Crystal, Space group, System, Functional, Remark, True tensile stress (at 9% tensile strain) [GPa], True tensile stress (at 12% tensile strain) [GPa], True tensile stress (at 15% tensile strain) [GPa], True tensile stress (at 18% tensile strain) [GPa], True tensile stress (at 21% tensile strain) [GPa], True tensile stress (at 24% tensile strain) [GPa]
TiN, Fm-3m, "in uniaxial strain normal to (110), lateral lattice held", r2SCAN, "run without spin, though a magnetic state lies lower at the highest stress; past the first instability in r2SCAN", 37.2, 44.7, 50.3, 54.2, 56.8, 58.0